[r²SCAN] rhombohedral potassium niobate (space group R3m): bulk modulus = 124 GPa; vs experiment: KNbO3 (orthorhombic, Amm2): bulk modulus 143 GPa (300 K, isothermal, Murnaghan fit up to 12 GPa, X-ray diffraction under pressure)